Calculated properties

AlSr (Cmcm, #63) | DFT-PBEsol | density of states within about 0.2 eV of the Fermi level: 0.944 states/eV per atom | mean Fermi velocity: 3.049 10⁵ m/s | shear modulus (Hill average): 14.87 GPa | Young's modulus (Hill average): 38.26 GPa | Poisson's ratio (Hill average): 0.287 | longitudinal speed of sound in a polycrystal: 4.127 km/s
LiBaP (P-6m2) | hybrid DFT (HSE06) | calculated band gap: 1.38 eV
Pt5Ta (Cmmm, #65) | r²SCAN+rVV10 | density of states within about 0.2 eV of the Fermi level: 0.684 states/eV per atom
Al2GaP3 (P3m1, #156), at 0.5 GPa | PET-MAD-S 1.6 (machine-learned potential) | volume: 20.3 Å³/atom
Pd2Hf (P6/mmm, #191) | DFT (LDA) | density of states within about 0.2 eV of the Fermi level: 0.813 states/eV per atom | mean Fermi velocity: 5.177 10⁵ m/s
A15 Cr3Si, -3.6% biaxial strain in the (110) plane, other dimensions held | hybrid DFT (HSE06) | lowest optical phonon at the zone centre (negative if imaginary): 240.8 cm⁻¹
InHg2AgS4 (I-42m, #121) | DFT (LDA) | volume: 24.0 Å³/atom
MgZnO2 (P-4m2), -2% uniaxial strain along [001] | rigid-ion Morse (force field) | volume: 11.9 Å³/atom